Simulation summary

Task: estimate the r²SCAN+rVV10 result for TeSeO (P-1).
Answer: density 5.44 g/cm³ and cohesive energy 3.23 eV/atom

Q: What does r2SCAN meta-GGA give for Nb3CrFe3Co3Ge2 (P3m1)?
A: The density is 8.40 g/cm³, the energy above competing phases is 180 meV/atom, the cohesive energy is 5.06 eV/atom and the states at Fermi level is 0.82 per eV per atom.